Simulation summary

rev-vdW-DF2//r2SCAN+rVV10 gives the reaction Ru(tmm)(CO)3 → Ru(tmm)(CO)2* + CO (Ru(tmm)(CO)3 = tricarbonyl(trimethylenemethane)ruthenium) at a full inhibitor layer of aniline (bound by aniline → C6H6N* + H*; 1.4 per nm²) on amorphous SiO2 dried to 1.4 free OH per nm², with strained Si atoms exposed (cell footprint 1.45 nm²) (remark: not checked against measurements; an unconfirmed saddle; one patch of a glass that a learned potential made; the slab has a lower form) a transition-state energy (relative to the separated reactants) of 1.20 eV, an activation barrier (from the adsorbed state) of 1.82 eV and a shift of the transition-state energy by the inhibitor (inhibited less uninhibited surface, each at its best site) of -0.09 eV.